{"formula": "Ti3Ta3C4N2", "sg": "P4mm", "xc": "DFT-r2SCAN", "ΔH_f [eV atom⁻¹]": -1.15}
{"formula": "Au2NiSn", "sg": "P4/mmm", "xc": "MACE-MPA-0 (machine-learned potential)", "ΔH_f [eV atom⁻¹]": 0.00}
{"formula": "Sn2BO3Br", "sg": "P321", "case": "on the lattice of Pb2BO3Br", "xc": "DFT-HSE06", "computed smallest direct gap [eV]": 3.712}
{"formula": "HfPtS4", "sg": "P-3m1", "case": "+2% biaxial strain in the (0001) plane", "xc": "DFT (LDA)", "lowest optical-branch frequency at the BZ center (negative for an imaginary mode) [1/cm]": 32.10}
{"formula": "TiRh2Ni", "sg": "P4/mmm", "xc": "DFT-r2SCAN", "mean atomic volume [Å^3/atom]": 13.1}
{"formula": "BaIn2Te2Se2", "sg": "C2", "xc": "DFT-r2SCAN", "remark": "doubtful", "electron effective mass [mₑ]": 0.34}
{"formula": "Zn6Te5S", "sg": "Cm", "case": "+2% biaxial strain in the (001) plane", "xc": "r2SCAN+D3(BJ)", "computed band gap E_g [eV]": 0.90}
{"formula": "Al3P2As", "sg": "P3m1", "xc": "GFN1-xTB (tight binding)", "shear modulus (VRH average) [GPa]": 34.44, "polycrystalline Young's modulus (Hill) [GPa]": 88.65, "second-order elastic constant C11 [GPa]": 123.4, "second-order elastic constant C12 [GPa]": 46.51, "second-order elastic constant C13 [GPa]": 38.39, "second-order elastic constant C33 [GPa]": 131.3}